- 2H-WSe2 [P63/mmc], Ge on W's site: r2SCAN+rVV10 with HSE06 band edges (remark: a lower state may be missing) transition level above valence band (+1/0) 0.20 eV, transition level below conduction band (+1/0) 1.30 eV, transition level above valence band (0/-1) 0.44 eV, transition level below conduction band (0/-1) 1.06 eV